First-principles data

* Y3Ge2 (P4/mbm), (100) surface, 3.8 Å film: HISS D(E) averaged from about 0.2 eV below to about 0.2 eV above EF 1.004 states/eV per atom
* NbW4S8Se2 (Cm), sheet, 2 layers: SG4 D(E) averaged from about 0.2 eV below to about 0.2 eV above EF 0.261 states/eV per atom
* Al3Co (11-20) surface (P-3m1, #164), 8.4 Å thick: r2SCAN D(E) averaged from about 0.2 eV below to about 0.2 eV above EF 0.549 states/eV per atom, spin polarisation near the Fermi level -18.25 %, largest single-site spin moment (m_max) 1.322 Bohr magnetons
* Au2Nb2V (I4/mmm, #139): r²SCAN+SOC D(E) averaged from about 0.2 eV below to about 0.2 eV above EF 0.743 states/eV per atom